## a free-standing (110) film of 4 cation layers cut from rutile (P42/mnm) TiO2, 2×1 cell, with 2 × (O replaced by NH) on each face per 38 Å² cell
LDA on r2SCAN+rVV10 geometries results
remark: not checked against measurements
γ_surf (mean of both faces, relative to the crystal and free NH3 and H2O at 0 K): 1.6 J/m²
substitution energy relative to the clean slab, per O replaced by NH, with NH₃ as reactant and H₂O as by-product (negative if exothermic): 0.931 eV

## bcc Nb Σ3[11̄0](774)/(558) ATGB
r²SCAN results
remark: may depend on the cell's size
distance from the center of the largest interstitial hole to the nearest nucleus: 2.13 Å

## bare W(110), bis(cyclopentadienyl)dimethylhafnium adsorbed on a full inhibitor layer of ethanol (bound by EtOH → C2H5O* + ½ H2; 6.7 per nm²), 1.48 nm² cell
rev-vdW-DF2//r2SCAN+rVV10 results
remark: not checked against measurements
molecular adsorption energy (negative if bound): -0.54 eV

## the gas-phase reaction SiHCl3 + NH3 → SiHCl2(NH2) + HCl
CCSD(T)//PBE0-D3(BJ) results
remark: not checked against measurements; the barrier from the reactants' complex may be much higher
enthalpy of activation, ΔH‡, at T = 298 K for a single step, with separated reactants as the zero of enthalpy: 59.4 kJ mol⁻¹

## La,Ti-codoped m-ZrO₂ (P21/c), 12.5% La and 6.25% Ti per cation site, compensating V_O on 3.12% of O sites, cell and ions relaxed to zero stress, single Zr₂₆La₄Ti₂O₆₂ SQS cell
r2SCAN+rVV10 results
density: 5.797 g/cm³
effective polar phonon wavenumber: 309 1/cm

## beta-Si₃N₄ (space group P6₃/m, No. 176), substitutional Sb on the N site, N site, CN = 3 (Si), d_avg = 1.74 Å, M = 1 μB (q = +1), 0 μB (q = 0)
HSE06 + one-dimensional multiphonon theory results
remark: it has rearranged away from the named sites; one charge is never the lowest (negative U); other routes probably dominate; such values missed their lab check badly, and real capture can be far faster
direct multiphonon hole capture cross-section at room temperature, charge state 0: 3.4e-19 cm²
direct multiphonon hole capture cross-section at 150 K, charge state 0: 3.7e-19 cm²
direct multiphonon hole capture cross-section at 450 K, charge state 0: 3.9e-19 cm²
direct multiphonon rate coefficient for hole capture at room temperature into the defect with initial charge q = 0: 3.9e-12 cm³/s
local Arrhenius activation energy of the cross-section for capturing a hole at charge 0, near 300 K: 0.00 eV

## amorphous Ga₂O₃ (a-Ga₂O₃), O atom (bonded to 3 Ga; 2.70 Å from the defect) at an O vacancy holding one H (charge +1; as H on metal; the missing O was bonded to 3 Ga; nearest metals Ga at 1.7 Å, Ga at 1.9 Å, Ga at 2.1 Å, Ga at 3.3 Å and Ga at 3.4 Å)
HSE06 on r2SCAN geometries results
remark: such values missed their lab check; a learned potential made the glass
C_Q(¹⁷O): 6.76 MHz

## bare Mo(110) surface, Ge atom (in GeH; bonded to H, and to 4 Mo of the surface) of reacted GeH4 (split into GeH (on Mo) and 3 × H (on Mo)), adsorbate coverage of 0.89 per nm²
r2SCAN ΔSCF on r2SCAN+rVV10 geometries results
remark: not checked against measurements; a 3p hole stands in for the 3d one; other products may be lower
Ge 3d5/2 binding energy shift relative to Ge bonded to 4 H in gas-phase GeH₄, with the work function of the adsorbate-free surface added: -3.83 eV
initial-state Ge 3d5/2 binding energy shift (vs. Ge bound to 4 H in gaseous GeH₄, work function of the adsorbate-free surface added): 0.07 eV
screening contribution to the Ge 3d5/2 binding energy shift with respect to Ge bound to 4 H in gaseous GeH₄, with the work function of the adsorbate-free surface added: -3.90 eV